Simulation summary

Ta3AlB8 in No. 191 / PBEsol / DOS near EF (about ±0.4 eV): 0.243 states/eV per atom
La2PtAl in R3m, (11-20) surface, 11.3 Å film / HSE12 / computed VBM–CBM gap: 0.00 eV